Computed values

Formula	Symmetry	System	experimental value	Method	Remark	Result
AlNO6Si2Sr2	P-421m, no. 113	-	-	r2SCAN meta-GGA	-	computed band gap 4.53 eV
Ba2Bi2O5	P-3	-	-	r2SCAN+rVV10	-	net magnetization 0.00 Bohr magnetons per atom
Ba3HfNb4O15	P4bm	(111) surface	-	r2SCAN meta-GGA	-	E_surf 1.03 J/m^2
(10-1) N6Ta5 surface	C2/m, no. 12	-	-	r2SCAN meta-GGA	-	E_surf 1.50 J/m^2
Al3HS4	C2, no. 5	-	-	r2SCAN meta-GGA	-	cell volume per atom 21.0 A^3/atom
Al11H2KO18	R-3m, no. 166	-	-	r2SCAN meta-GGA	-	bulk modulus 131 GPa
(10-10) BiGaO6Te surface	P-31c, no. 163	-	-	r2SCAN meta-GGA	-	E_surf 0.90 J/m^2
KCaY(PO4)2	P64	-	-	HSE06 hybrid DFT	-	computed band gap 6.73 eV
CsCo3InSn4	P6/mmm	-	-	r2SCAN+rVV10	-	heat of formation -0.06 eV/atom
Au2Co2Ti3	I4/mmm, no. 139	-	-	r2SCAN meta-GGA	-	calculated density 10.34 g/cm³; energy relative to competing phases 62 meV atom⁻¹; energy of cohesion 4.72 eV/atom; DOS(E_F) 0.43 per eV per atom
TaGaAl2	I4/mmm	(101) surface	-	r2SCAN meta-GGA	-	work function φ 4.51 eV
CaPdAs	Pnma	(101) surface	-	r2SCAN meta-GGA	on (101), next to Pd	activation barrier E_a for H2(ads) dissociation calculated with the r2SCAN functional 0.24 eV; r2SCAN final-state (FS) energy of H2 split into neighbouring adsorbates -0.16 eV; E_TS(H2 dissociation, r²SCAN) 0.13 eV
CsGaS2-mC16	C2/c, no. 15	-	-	HSE06 hybrid DFT	-	computed band gap 4.29 eV
rock-salt OZn	Fm-3m, no. 225	-	density = 6.91 g/cm³ (rock salt); OZn (P63mc): cohesive energy = 3.78 eV per atom (heats of formation)	r2SCAN meta-GGA	-	calculated density 6.96 g/cm³; energy relative to competing phases 103 meV atom⁻¹; energy of cohesion 3.69 eV/atom
BNi4Sr	P6/mmm, no. 191	H at an interstitial site (H_i)	-	r2SCAN meta-GGA	-	interstitial hydrogen binding energy 0.62 eV; excess volume of the cell with one added H atom over the pristine cell 2.7 Å^3; net spin moment change of the simulation cell after inserting one hydrogen atom 0.00 μ_B
Mg2O8Pt3	R-3m, no. 166	-	-	B3LYP	-	computed band gap 3.76 eV
CsGe4N3Sc8	P4/mmm, no. 123	-	-	r2SCAN meta-GGA	-	heat of formation -1.12 eV/atom
F4MoO2Zn	Pmn21, no. 31	-	-	HSE06 hybrid DFT	-	computed band gap 1.42 eV
O35Pb4Sr11Ti10	P1, no. 1	-	-	r2SCAN meta-GGA	-	calculated density 6.00 g/cm³; energy relative to competing phases 46 meV atom⁻¹; energy of cohesion 6.06 eV/atom
(0001) Mo8Nb12Pd7S32Sc2Se8 surface	R3m, no. 160	slab: large	-	r2SCAN meta-GGA	-	r²SCAN adsorption energy of O 2.74 eV; adsorption energy of OOH calculated with the r²SCAN functional 4.00 eV; ΔE(O*) − ΔE(OOH*) computed with r2SCAN -1.26 eV
(112) Fe7Ga surface	I4/mmm, no. 139	-	-	r2SCAN meta-GGA	-	E_surf 2.32 J/m^2
LiSr2SiCl	P63/mmc	-	-	r2SCAN+rVV10	-	heat of formation -1.18 eV/atom
TlScO3	Ibca	compare: mixture	-	RPBE	-	GGA-RPBE atomic volume 14.24 A^3/atom; E_form (GGA-RPBE) -1.866 eV/atom
(151) N10Sc2Zr7 surface	C2/m, no. 12	-	-	r2SCAN meta-GGA	-	E_surf 1.42 J/m^2
CeCmO4	R-3m	-	-	HSE06 hybrid DFT	-	computed band gap 0.43 eV
O7Pb2Y2	Fd-3m, no. 227	-	-	HSE06 hybrid DFT	-	computed band gap 2.42 eV
(201) ordered CuIn0.75Ga1.25 surface	P4/mbm, no. 127	-	-	DFT (PBEsol)	perhaps lowered by a distortion	E_surf 0.49 J/m^2
AuHf	P4/nmm, no. 129	-	-	DFT (PBEsol)	-	heat of formation -0.57 eV/atom
Al3Co5	Cmmm, no. 65	-	-	r2SCAN meta-GGA	-	bulk modulus 190 GPa
BiGaN2Zr3	P21/m, no. 11	-	-	r2SCAN meta-GGA	-	shear modulus G 66 GPa; elastic modulus (E) 169 GPa
Bi2Te3	R-3m, no. 166	-	smallest direct gap = 0.18 eV, band gap = 0.15 eV (tellurobismuthite), density = 7.7 g/cm³ (300 K)	HSE06+D3	-	computed min. direct gap 0.63 eV; computed E_gap with SO coupling 0.17 eV; calculated density 8.21 g/cm³; energy relative to competing phases -64 meV atom⁻¹
Fe5H9O49PbS12	P1, no. 1	-	-	r2SCAN+U	-	heat of formation -1.48 eV/atom